DFT results

Task: estimate the r2SCAN+U+rVV10 shifted to the HSE06 gap result for Ti2BrCl3 (Pmn21).
Answer: index of refraction along a at a wavelength of 589 nm 2.07, refractive index n along [010] at λ = 589 nm 2.00 and refractive index along the c axis at 589 nm 1.86